We ran r²SCAN+D3(BJ)-ATM on a two-dimensional crystal of zirconium disulphide (ZrS2) (R-3m) (4 layers) and found that its calculated band gap is 1.29 eV. Experimentally, bulk ZrS2 (phase not stated) has a band gap of 1.68 eV (indirect).